DFT results

With r2SCAN+rVV10, we obtain for H-terminated 4H-SiC(0001) (one H per top Si) with 9.2 H per nm² replaced by I (lateral cell area of 0.98 nm²) (remark: a rebuilt layer, which a real surface needn't reach; on the hexagonally stacked one of this polytype's two terraces) a mean Bader charge before modification of surface Si bonded to 1 I of the added atoms of 2.87 e, a final-state mean Bader charge of surface silicon bonded to 1 added I of 2.63 e, a dbb(Si–C), mean over intact back bonds, before modification, surface Si bonded to 1 added I of 1.879 Å and a mean d(Si–C) of intact back bonds, post-modification, surface Si with 1 added I of 1.863 Å.